Simulation summary

five-coordinate site of GaF₃(011̄2), reaction Ga* + F* + Si(CH3)3(OCH3)(g) → Ga(OCH3)* + SiF(CH3)3(g) at a top Ga atom (originally bonded to 5 F), 2.01 nm² cell | HSE06-D3(BJ)//r2SCAN+rVV10 (remark: not checked against measurements) | reaction energy ΔE for taking up the ligand: -0.74 eV
am-Al₂O₃ with 7.2 F per nm² of surface, reaction Al* + CO(g) → Al(CO)* at a top Al atom (originally bonded to 2 O and 2 F), 1.11 nm² cell | ωB97M-V//r2SCAN+rVV10 (remark: not checked against measurements; a state may be metastable; one patch of a glass that a learned potential made; the surface is metastable, as it has a lower form) | reaction energy ΔE for taking up the ligand: -0.29 eV
a-HfF₄, reaction HfI3* + F* + SiI4(g) → HfI4* + SiFI3(g) at a top Hf atom (originally bonded to 6 F), 1.39 nm² cell | r2SCAN+rVV10 (remark: not checked against measurements; a state may be metastable; one site of one small amorphous model) | reaction energy ΔE for taking up the ligand: 0.59 eV
β-ZrF4(100), reaction ZrI2* + F* + HI(g) → ZrI3* + HF(g) at a top Zr atom (originally bonded to 6 F), 1.54 nm² cell | ωB97M-V//r2SCAN+rVV10 (remark: not checked against measurements) | reaction energy ΔE for taking up the ligand: 1.35 eV